| compound | symmetry | case | method | remark | result |
|---|---|---|---|---|---|
| SiGeO4 | P1 | under 2 GPa | MACE-MPA-0 (machine-learned potential) | - | volume per atom 13 Å³ per atom |
| ZnAl2B6 | P6/mmm | keeping the MgAl2B6 lattice | r2SCAN | - | phonon resistivity ρph perpendicular to c at T = 300 K 5.105 micro-ohm cm; phonon-induced electrical resistivity in the c direction at 300 K 2.808 micro-ohm cm; electron-phonon coupling parameter 0.316; electronic mean free path at T = 300 K 35.31 nm |
| RbMg4Bi3 | P4/mmm | - | r2SCAN | without LO-TO splitting | maximum zone-center phonon frequency (no LO-TO splitting) 262 cm⁻¹ |
| delafossite AgAlO2 | R-3m | +0.8% isotropic strain within the (0001) plane | r2SCAN | - | theoretical smallest valence-to-conduction band gap at the same k-point 3.367 eV |
| CaSnO2 | Pmmn | - | BEEF-vdW | - | theoretical smallest valence-to-conduction band gap at the same k-point 0.887 eV |
| TiCu2Ge | P4/mmm | - | r2SCAN | - | ab-plane ρ × λ 11.33 10⁻¹⁶ Ω m²; ρλ product along [001] 14.27 10⁻¹⁶ Ω m² |
| MoNiAl | P-6m2 | - | PBEsol | - | ΔHf -0.1 eV atom⁻¹ |
| Y2GaSi | Pm | - | BEEF-vdW | - | volume per atom 23 Å³ per atom |
| In2Ga3As4Bi | I-4m2 | - | optB88-vdW | doubtful: it includes the strain energy of another functional's geometry | ΔHf -0.2 eV atom⁻¹ |
| Zr2Si | I4/mcm | +1.6% biaxial strain in the (001) plane, other dimensions held | PBEsol | - | average DOS within approximately ±0.2 eV of the Fermi level 0.500 states/eV per atom; E(ε) − E(0) 9.154 meV atom⁻¹; mean biaxial stress (tension positive) 4.766 GPa |
| CsSbCl6 | R-3 | - | LDA | - | volume per atom 27 Å³ per atom |
| In4GaP4Sb | Imm2 | under 1.5 GPa | PET-MAD-S 1.6 (machine-learned potential) | without LO-TO splitting | maximum zone-center phonon frequency (no LO-TO splitting) 344 cm⁻¹ |